Calculated properties

[r2SCAN+rVV10] clean Ru(0001), reaction AcOH → OAc* + H* (by O-H scission; AcOH = acetic acid), A = 1.01 nm² per cell: O–H separation at the saddle point for the bond that breaks = 1.25 Å, lower limit of the transition-state imaginary frequency = 1081 1/cm, zero-point energy correction to the transition-state energy relative to the separated reactants = -0.19 eV